Sr2IrO3, (100) film, about 7 Å thick (on the ordered crystal's own axes), with Cu for the outermost Ir by DFT (PBEsol) (remark: doubtful) → net magnetic moment μ 0.06 μ_B/atom
AmOCl (space group P4/nmm), (100) slab, 9.9 Å thick film by DFT (PBEsol) → net magnetic moment μ 2.00 μ_B/atom